Simulation summary

At the HSE06 level, SrGaH5 (P21) (remark: doubtful: it includes the strain energy of another functional's geometry) shows an energy of formation of -0.26 eV per atom.

According to PET-OMAD-S (machine-learned potential), CaCd3Ru2Zn6 (R3m) has an energy of formation of -0.13 eV per atom.

At the PET-OMat-S (machine-learned potential) level, Hf4AuN2S (P-6m2) shows an energy of formation of -1.36 eV per atom.

According to PBEsol, CaLaAuGa (F-43m) has an energy of formation of -0.64 eV per atom.

According to HSE06, SiGe8C (R3m) has an energy of formation of 0.30 eV per atom.

At the HSE06+D3(BJ) level, ordered ZrS1.25Te0.75 (P3m1) (remark: doubtful: it includes the strain energy of another functional's geometry) shows an energy of formation of -1.48 eV per atom.

At the MACE-MPA-0 (machine-learned potential) level, V7Cu (Im-3m) shows an energy of formation of 0.04 eV per atom.

At the r2SCAN level, Ti4NiCu (P4/mmm) shows an energy of formation of -0.21 eV per atom.

At the r2SCAN level, Na2CaGeCl6 (R3) shows an energy of formation of -1.90 eV per atom.

At the r2SCAN level, SrCaPt2Ga2 (P-3m1) shows an energy of formation of -0.92 eV per atom.

According to PBEsol, Ba2LaBiO6 (C2/m) has an energy of formation of -2.45 eV per atom.

At the r2SCAN level, Hf2GaN (R-3m) shows an energy of formation of -1.16 eV per atom.

At the HSE06 level, MgAgCu2 (P4/mmm) (remark: doubtful: it includes the strain energy of another functional's geometry) shows an energy of formation of -0.06 eV per atom.

At the optB88-vdW level, HfZrN2Se (C2/m) (remark: doubtful: it includes the strain energy of another functional's geometry) shows an energy of formation of -1.83 eV per atom.

According to PBEsol, Hg4SnPb3S4 (P3m1) has an energy of formation of -0.25 eV per atom.

According to PBEsol, Ca2Al7GaO14 (P1) has an energy of formation of -2.96 eV per atom.

At the MACE-MPA-0 (machine-learned potential) level, KMg2Cd2P3 (R-3m) shows an energy of formation of -0.45 eV per atom.

At the r2SCAN+SOC level, Nb3Ta4Mo (P4/mmm) shows an energy of formation of -0.05 eV per atom.

According to LAK, Mg2CdTi3Ru3Ir3 (Imm2) (remark: doubtful: it includes the strain energy of another functional's geometry) has an energy of formation of -0.58 eV per atom.

According to HSE06, YScNi2Al4 (Amm2) (remark: doubtful: it includes the strain energy of another functional's geometry) has an energy of formation of -0.71 eV per atom.

According to r2SCAN, BaSiF6 (barium fluorosilicate) (Fm-3m) has an energy of formation of -3.70 eV per atom. As measured, BaSiF6 (R-3m) has a formation enthalpy of -2952 kJ/mol, or -3.824 eV/atom.

At the rev-vdW-DF2 level, HfSnS3Te (P3m1) (remark: doubtful: it includes the strain energy of another functional's geometry) shows an energy of formation of -0.93 eV per atom.

According to PET-OMat-S+D3(BJ) (machine-learned potential), ZnSiPAs (I212121) has an energy of formation of -0.22 eV per atom.

At the r2SCAN level, CsRb2KAu2Bi2 (Pm) shows an energy of formation of -0.53 eV per atom.